Calculated properties

RPBE gives a (001) slab of Rh2YSi2 (I4/mmm) an adsorption energy of N by RPBE of -1.24 eV. RPBE predicts that a (103) slab of IrOs2B2 (I4/mmm) has an adsorption energy of N by RPBE of 0.11 eV, an adsorption energy of O by RPBE of -0.37 eV and an adsorption energy of N less that of O by RPBE of 0.48 eV. RPBE gives the (0001) surface of YIr3 (R-3m) an adsorption energy of N by RPBE of -0.54 eV, an adsorption energy of O by RPBE of -0.94 eV and an adsorption energy of N less that of O by RPBE of 0.40 eV. RPBE predicts that the (100) surface of CoRh3Ir2P3 (Pmmm) has an adsorption energy of N by RPBE of -0.38 eV, an adsorption energy of O by RPBE of -0.10 eV and an adsorption energy of N less that of O by RPBE of -0.28 eV. RPBE predicts that a (210) slab of RhMoP (Pnma) has an adsorption energy of N by RPBE of -0.12 eV, an adsorption energy of O by RPBE of -0.93 eV and an adsorption energy of N less that of O by RPBE of 0.80 eV. RPBE predicts that the (111) surface of Co20Ga3B6 (Fm-3m) has an adsorption energy of N by RPBE of -0.08 eV, an adsorption energy of O by RPBE of -0.28 eV and an adsorption energy of N less that of O by RPBE of 0.21 eV. RPBE gives a (001) slab of Rh3Mn2Re (P4/mmm) an adsorption energy of N by RPBE of -1.00 eV, an adsorption energy of O by RPBE of -0.89 eV and an adsorption energy of N less that of O by RPBE of -0.11 eV.